Computed values

compound & symmetry & functional & result \\
\hline
Y3PdGa3 & C2/m & r2SCAN & average Y Bader charge 1.63 e; average Pd Bader charge -1.37 e; average Ga Bader charge -1.17 e \\
CaFeF5 & P2_1/c & r2SCAN+U & average Ca Bader charge 1.71 e; average Fe Bader charge 2.16 e; average F Bader charge -0.77 e \\
MgBe2P2 & P-3m1 & r2SCAN & average Mg Bader charge 1.68 e; average Be Bader charge 1.62 e; average P Bader charge -2.47 e \\
TiTa5 & P2_1/m & r2SCAN & average Ti Bader charge 1.10 e; average Ta Bader charge -0.22 e \\
double perovskite Sm2MgIrO6 & - & r2SCAN & average Sm Bader charge 2.20 e; average Mg Bader charge 1.75 e; average Ir Bader charge 1.69 e; average O Bader charge -1.31 e \\
CaInMoF6 & P-31c & r2SCAN+U & average Ca Bader charge 1.69 e; average In Bader charge 0.98 e; average Mo Bader charge 2.15 e; average F Bader charge -0.80 e \\
Ca2MgAu2Al3 & Cm & r2SCAN & average Ca Bader charge 1.36 e; average Mg Bader charge 1.38 e; average Au Bader charge -3.12 e; average Al Bader charge 0.71 e \\
ZrCrPt14 & P4/mmm & r2SCAN & average Zr Bader charge 1.94 e; average Cr Bader charge 1.22 e; average Pt Bader charge -0.23 e \\